Calculated properties

A sheet of In2SeS (Imm2) (2 layers) was studied in optB86b-vdW, where its theoretical band gap equals 1.20 eV.
V₃WRh₈ (C2/m, no. 12) was studied in HSE06, where its theoretical band gap equals 0.00 eV.
Within HSE06, CuInSn₂ (110) (P4/mmm, no. 123) (4.5 Å film) is found to have a theoretical band gap of 0.00 eV.
Within HSE06, ScGaN₂ (101̄0) (R3̄m, no. 166) (5.4 Å film) is found to have a theoretical band gap of 1.82 eV.
Within HSE06, KTlCl₄ (101) (I4₁/a, no. 88) (12.6 Å film) is found to have a theoretical band gap of 4.03 eV.
As measured, bulk W2C (hexagonal) has a band gap of 0 eV (a metal, no gap). Within BEEF-vdW, W₂C (112̄0) (P3̄1m, no. 162) (5.2 Å film) is found to have a theoretical band gap of 0.00 eV.
Within vdW-DF2, Ba₄ZnO (Cmcm, no. 63) is found to have a theoretical band gap of 0.00 eV.
Within SG4, Sc5RuAu4 (P4/mmm) is found to have a theoretical band gap of 0.00 eV.
CaAg₂S₂ (P3̄m1, no. 164) was studied in GW (G₀W₀@r²SCAN), where its theoretical band gap equals 1.74 eV.
As measured, Cd0.75Hg0.25Te (alloy, F-43m) has an optical gap of 1.03 eV (film, electrodeposited, annealed at 300 C, optical absorption). Within HSE06, Cd3HgTe4 (P3m1) is found to have a theoretical band gap of 0.93 eV.
Within HSE06, AlGaSb₂O₈ (Cm, no. 8) is found to have a theoretical band gap of 3.69 eV.
MgCd₂O₃ (100) (Cmc2₁, no. 36) (5.3 Å film) was studied in HSE06, where its theoretical band gap equals 2.57 eV.
SrFe₂O₆ (P3̄1m, no. 162) was studied in PBEsol+SOC (remark: not the ground state; doubtful: the gap is so narrow that the bands may be crossed or inverted), where its theoretical band gap equals 0.07 eV.
MgZrPdIn (F4̄3m, no. 216) was studied in r²SCAN+rVV10, where its theoretical band gap equals 0.00 eV.
Sc₂Mn₂Ga₂C (100) (C2/m, no. 12) (13.0 Å film) was studied in r²SCAN+rVV10, where its theoretical band gap equals 0.00 eV.
In4GaP4Sb (Imm2) was studied in HSE06, where its theoretical band gap equals 0.84 eV.
The (10-10) surface of Rh2Ga2Ge (P-3m1) (14.3 Å film) was studied in HSE06, where its theoretical band gap equals 0.00 eV.
Within r²SCAN+rVV10, the (100) surface of La3Fe2N3P2 (I4/mmm) (7.5 Å film) is found to have a theoretical band gap of 0.00 eV.
Mg₃Ga₂Al (010) (Ibam, no. 72) (7.1 Å film) was studied in LDA, where its theoretical band gap equals 0.00 eV.
The (100) surface of B3N2P (I-4m2) (6.9 Å film) was studied in HSE06, where its theoretical band gap equals 0.86 eV.
The (110) surface of Tl4ZrTe4 (C2/m) (16.2 Å film) was studied in HSE06, where its theoretical band gap equals 1.25 eV.
Sc₆S₅ (110) (C2/m, no. 12) (15.5 Å film) was studied in HISS, where its theoretical band gap equals 0.00 eV.
A (10-11) film of PtAg2 (about 11 Å thick ({511} on the underlying cubic axes)) was studied in HSE06, where its theoretical band gap equals 0.00 eV.
Within HSE06, CaPd₂Au₄ (101) (I4/mmm, no. 139) (4.2 Å film) is found to have a theoretical band gap of 0.00 eV.
Within HSE06, Co₈SiGe₃ (Pm, no. 6) is found to have a theoretical band gap of 0.00 eV.
Ag₂Cu₂TeO₆ (010) (C2/m, no. 12) (13.2 Å film) was studied in PBEsol (remark: not the ground state), where its theoretical band gap equals 0.00 eV.
Within PBEsol, RbKN₄ (010) (C2/m, no. 12) (6.7 Å film) is found to have a theoretical band gap of 0.00 eV.
Within HSEsol, a slab model of the (001) surface of TiTa₂W₈ (about 14 Å thick (on the ordered crystal's own axes), with Mo for the outermost W) is found to have a theoretical band gap of 0.00 eV.
Within PBEsol, TiHf₂NbO₈ (010) (Cmmm, no. 65) (10.2 Å film) is found to have a theoretical band gap of 0.00 eV.
Within HSE03, Sc₃AlO (Pmmm, no. 47) is found to have a theoretical band gap of 0.00 eV.
Pb₄SnS₂Se₃ (010) (Cm, no. 8) (8.5 Å film) was studied in HSE06, where its theoretical band gap equals 1.60 eV.
BaScAgS₂Se (110) (Cmcm, no. 63) (7.7 Å film) was studied in HISS, where its theoretical band gap equals 3.25 eV.